compound & system & method & remark & ionization energy (IE) on the side with the higher vacuum energy [eV] & ionization energy of the surface with the lower vacuum level [eV] & E$_{vac}$ − E$_{CBM}$ at the surface with the higher vacuum level [eV] & electron affinity of the surface with the lower vacuum level [eV] \\
\hline
unsupported (010) nanosheet comprising 6 cationic layers of orthorhombic Pca21-Hf$_{0.5}$Zr$_{0.5}$O$_{2}$ & peroxide-forming O adatoms at a coverage of 2 per 27 Å² on each side, polar axis along [001], Hf and Zr on alternating planes & HSE06 on r2SCAN+rVV10 geometries & not checked against measurements; the k-mesh can miss a band edge & 8.81 & 7.51 & 4.69 & 3.39 \\